Calculated properties

We ran DFT-HSE06 on AlInSc2 (space group P4/mmm, No. 123) and found that its DOS within ~0.4 eV of EF is 0.599 states/eV per atom and its maximum zone-centre vibrational frequency of the computational cell is 293.3 1/cm.